First-principles data

According to r2SCAN+rVV10, Ba2Sr2P2O (I4/mmm) has a calculated energy band gap of 0.87 eV.